Computed values

1. VRuAs (vanadium ruthenium arsenide) (F-43m, cubic): LDA E_f -0.3 eV per atom
2. Y3Zn2CdIn6 intermetallic (C2/m, monoclinic): LDA (remark: doubtful: it includes the strain energy of another functional's geometry) E_f -0.5 eV per atom
3. Li2HgCl3I (P1): r2SCAN+D3(BJ) (remark: doubtful: it includes the strain energy of another functional's geometry) E_f -1.4 eV per atom
4. MgZrCu4 intermetallic (F-43m, cubic): MS-PBEl E_f -0.2 eV per atom
5. Zr2PdSi2 (zirconium palladium silicide) (Immm, orthorhombic): mBEEF (remark: doubtful: it includes the strain energy of another functional's geometry) E_f -1.0 eV per atom
6. ordered Mg0.5Zn0.5S0.5Se0.25Te0.25 (Pm, monoclinic): vdW-DF3-opt1 E_f -1.0 eV per atom
7. Ca2NiPt3 intermetallic (R-3m, rhombohedral): HSE06 E_f -0.8 eV per atom
8. ordered In2S0.5Se0.5 (C2/m, monoclinic): LDA (remark: doubtful: it includes the strain energy of another functional's geometry) E_f -0.3 eV per atom
9. NaLaHfSnO6 (R3, rhombohedral): WC E_f -2.8 eV per atom
10. Sc2HfPt2 intermetallic (P-3m1, trigonal): HSE06 E_f -1.1 eV per atom
11. Ti2NiB2 (Cmmm): RPA@r2SCAN E_f -0.8 eV per atom
12. CuSn intermetallic (P21/m, monoclinic): optPBE-vdW E_f 0.0 eV per atom
13. Pb2CdSnSe4 (R-3m): BEEF-vdW E_f -0.5 eV per atom
14. ordered Sr3Sn0.5Si0.5O (Fm-3m, cubic): PBEsol+D3(BJ) E_f -1.7 eV per atom
15. CaYS2 (P4/mmm): PBEsol E_f -2.2 eV per atom
16. Rb2SiH6 (Fm-3m): MACE-MPA-0 (machine-learned potential) E_f -0.2 eV per atom
17. Be3Hg2SSe4 (R3m): r2SCAN+SOC E_f -0.6 eV per atom
18. Ag2CuAsS4 (I-4): PBEsol E_f -0.1 eV per atom
19. Ru3CuAl4 intermetallic (Pmmm, orthorhombic): MACE-MPA-0 (machine-learned potential) E_f -0.6 eV per atom
20. AgCuGa2 (I4/mmm): LDA (remark: doubtful: it includes the strain energy of another functional's geometry) E_f 0.0 eV per atom
21. HgSc4As4Se (R3m): rSCAN (remark: doubtful: it includes the strain energy of another functional's geometry) E_f -1.0 eV per atom
22. LaCoGe3 (lanthanum cobalt germanide) (I4mm, tetragonal): PET-OMat-S (machine-learned potential) E_f -0.6 eV per atom
23. YNbS4 (yttrium niobium sulfide) (P2/c, monoclinic): optB88-vdW (remark: doubtful: it includes the strain energy of another functional's geometry) E_f -1.6 eV per atom
24. SrScPO (Pmc21, orthorhombic): HSE06 E_f -2.2 eV per atom
25. CsKRb2Ag4Te4 (I4mm): r²SCAN E_f -0.7 eV per atom
26. Al3Zn2Sn intermetallic (P4/mmm, tetragonal): optB86b-vdW (remark: doubtful: it includes the strain energy of another functional's geometry) E_f 0.1 eV per atom
27. SrNiCu2 intermetallic (R3m, rhombohedral): AM05 E_f 0.0 eV per atom
28. Ti5VAu2 (P-4m2): r2SCAN+D3(BJ)-ATM E_f -0.4 eV per atom
29. RbAlSbH (R3m): RPA@r2SCAN E_f -0.5 eV per atom
30. CaAuAlSi2 (I-4m2): MACE-MPA-0 (machine-learned potential) (remark: doubtful: it relaxed to a cell whose proportions differ from the given one's by over 8%) E_f -0.4 eV per atom
31. Ir2PtCuAl4 intermetallic (C222, orthorhombic): r²SCAN E_f -0.8 eV per atom
32. TiNb2MoN4 (titanium niobium molybdenum nitride) (Pmm2, orthorhombic): HSE06 E_f -1.2 eV per atom